DFT results

Calculations on the reaction Mo((CH3)3CN)2(N(CH3)2)(NH)* + H* → Mo((CH3)3CN)2(NH)* + HN(CH3)2* on Mo/N-terminated β-Mo2N(001) with optB88-vdW//rev-vdW-DF2 (remark: the same calculation in rev-vdW-DF2 missed its lab check; the program warned about an electronic state; the saddle is only one stage's, and another may be higher; DFT didn't follow the whole path) yield an E_TS − E_IS, with the reactants adsorbed separately as the initial state of 1.63 eV.

With r2SCAN+rVV10, we obtain for the polar o-phase of Hf0.5Zr0.5O2 (Pca2₁) (biaxially strained (+2%) (001) film, single Hf16Zr16O64 SQS, coherent polarization reversal through the tetragonal structure) (remark: the tetragonal structure is no minimum here, so the path may pass by others) a mean distance moved by the anions relative to the cations of 0.529 Å and an average dynamical charge per anion along the switching path of -1.87 e.

Calculations on an O atom (bonded to 3 In and 1 Zn; 2.93 Å from the defect) at an O vacancy holding one H (charge -1; as H on metal; the missing O was bonded to 2 In and 1 Ga; nearest metals Ga at 1.9 Å, In at 2.2 Å, In at 2.5 Å, In at 3.5 Å and In at 3.7 Å) in amorphous 3:1:1 indium-gallium-zinc oxide with LAK on r2SCAN geometries (remark: such values missed their lab check; a learned potential made the glass; it may ionize in a larger cell; metals trap two of the electrons, and in HSE06 such forms are almost never as stable as charge +1) yield a nuclear quadrupole coupling constant C_Q of ¹⁷O of 3.14 MHz.

With RPBE//rev-vdW-DF2, we obtain for *CHCHCHCCHO → *CHCHCHCCO + *H over Cu(111) (remark: not checked against measurements) a reaction energy relative to isolated adsorbed species, without coadsorbate interactions of 0.48 eV.

With HSE06 on r2SCAN geometries, we obtain for an In atom (bonded to 6 O; 3.53 Å from the defect) at an O vacancy (charge 0; the missing O was bonded to 1 In and 2 Ga; nearest metals Ga at 1.4 Å, In at 1.9 Å, Ga at 2.0 Å, In at 3.5 Å and In at 3.6 Å) in amorphous 4:1:1 indium-gallium-zinc oxide (remark: such values missed their lab check, which had only other elements; a learned potential made the glass) an indium-115 quadrupolar coupling C_Q of -99 MHz.

With r2SCAN+rVV10, we obtain for the reaction Ti(NMe2)4 → C8H23N4Ti* + H* (by C-H scission; Ti(NMe2)4 = tetrakis(dimethylamido)titanium) at a full inhibitor layer of acetic acid (bound by AcOH → C2H3O2* + ½ H2; 7.6 per nm²), less one molecule per cell, on bare Ru(0001) (1.57 nm² cell) an interatomic distance between the reacting carbon and hydrogen atoms at the transition state of 1.82 Å, an interatomic distance between the reacting hydrogen and ruthenium atoms at the transition state of 1.85 Å and an interatomic distance between the reacting carbon and ruthenium atoms at the transition state of 3.33 Å.

Calculations on the reaction Si-H* + GaMe3 → Si-GaMe2* + CH4 (ligand exchange on a hydrogen-ended surface) on silicon (111) surface with one Si–H bond per top-layer atom (calculated in a cell of 1.15 square nanometers) with RPBE//r2SCAN+rVV10 (remark: not checked against measurements) yield a reactant adsorption energy (negative if bound) of 0.19 eV, a ΔE_rxn (separated reactants → separated products) of -0.57 eV, a reaction energy ΔE from non-interacting reactants to adsorbed products, desorption not included of -0.38 eV and a volatile by-product desorption energy of -0.20 eV.

With r2SCAN+rVV10, we obtain for an unsupported ultrathin film of rutile-phase TiO2 (P42/mnm) consisting of 3 cation planes parallel to (101) (pristine surface) (remark: not checked against measurements) an interlayer separation Δz between cation planes 1 and 2 (plane 1 at the surface, two-face average) of 2.403 Å.

Calculations on a surface O atom (bonded to H and 2 Al, and to Ti of the adsorbate; donating 2 H bonds to O; level with the adsorbate-free surface's top heavy atom; O-Al 1.86 to 2.02 Å, O-adsorbate Ti 2.20 Å) beside the adsorbed product of the step O-H* + TiCl4 → O-TiCl3* + HCl on hydroxylated α-Al2O3(0001), with 15.3 bridging OH per nm² (coverage 0.73 per nm²) with r2SCAN ΔSCF on r2SCAN+rVV10 geometries (remark: its lab check passed, but had no case like this; the product may have lower forms) yield an O 1s core ionization energy (relative to the vacuum level of the surface with no adsorbate, calibrated using one experimental peak) of 535.84 eV, a binding energy offset of the oxygen 1s photoemission peak from the substrate's own peak of 1.60 eV, a ΔBE_initial(O 1s) vs. substrate peak of 1.24 eV and a final-state term of ΔE_B(O 1s) relative to the substrate peak of 0.36 eV.

With ωB97M-V//ωB97X-D3(BJ), we obtain for the gas-phase ion-pair formation e⁻ + GeMe3(SMe) → GeMe2(SMe)⁺ + CH3⁻ + e⁻ (remark: not checked against measurements) a thermochemical reaction threshold ΔE(0 K) of 9.43 eV.

Calculations on wurtzite Al0.67Sc0.33N doped with 8.33% La on the cation sites (cell and ions relaxed to zero stress, single Al28Sc16La4N48 SQS cell) with LDA yield a longitudinal acoustic velocity along c (open circuit) of 8.01 km/s.

Calculations on Ti on Al's site in L12 Al3Sc (space group Pm-3m) with PBEsol (remark: not checked against measurements) yield a strain sensitivity of the defect formation energy under [100] uniaxial tensile stress, signed maximum over orientations of -7 meV/%.